reconstructed clean C54-TiSi$_{2}$(001) after adsorption of 7.7 F per nm², reaction HF(g) → F(surface) + 1/2 H2(g), 1.57 nm² cell
functional: r²SCAN+rVV10
remark: not checked against measurements; a rebuilt layer, which a real surface needn't reach
integral reaction energy at this coverage, averaged from zero coverage: -1.65 eV

I-covered Si(111) at 1.3 I atoms/nm², starting from the clean (2×2) reconstruction with adatoms and rest atoms, reaction HI(g) → I(surface) + 1/2 H2(g), 1.53 nm² cell
functional: rev-vdW-DF2//r²SCAN+rVV10
remark: r2SCAN+rVV10 missed its lab check on metals; a rebuilt layer, which a real surface needn't reach
integral reaction energy at this coverage, averaged from zero coverage: -1.92 eV

initially bare Si0.5Ge0.5(100), with buckled dimers (p(2×2)), after adsorbing 3.3 O per nm², reaction H2O(g) → O(surface) + H2(g), 1.23 nm² cell
functional: RPBE//r²SCAN+rVV10
remark: r2SCAN+rVV10 missed its lab check on metals; a rebuilt layer, which a real surface needn't reach; one random arrangement of the alloy
integral reaction energy at this coverage, averaged from zero coverage: -0.93 eV

Rh(100) + 0.9 N/nm² (adsorbed on the bare surface), reaction NH3(g) → N(surface) + 3/2 H2(g), 1.15 nm² cell
functional: r²SCAN+rVV10
remark: this method missed its lab check; its electronic state is in doubt
integral reaction energy at this coverage, averaged from zero coverage: 0.29 eV